Simulation summary

| crystal | system | theory | remark | isotropic HFCC for ¹³C [MHz] | ¹³C anisotropic hyperfine parameter b (A∥ = a + 2b) [MHz] |
|---|---|---|---|---|---|
| 4H-silicon carbide | P-for-Si substitution paired with a Cl-for-C substitution, 4H polytype, charge -1, spin 1/2, on the hexagonal site of C and the quasi-cubic site of Si, about C1 symmetry, nucleus: C with 4 Si at 1.84 to 1.89 Å, 1.84 Å from the atom with the most spin | HSE06 | rough, as it's sensitive to the k-mesh | 22.1 | 2.82 |